{"formula": "SnNbS3Se", "sg": "#156", "case": "lattice parameters set to VSnS3Se values", "xc": "r2SCAN+rVV10", "N(E) within ~0.2 eV of E_F [states/eV per atom]": 0.368}